{"formula": "Y-Tc compound YTc2", "sg": "Pbcm", "xc": "r2SCAN", "bulk modulus B [GPa]": 164}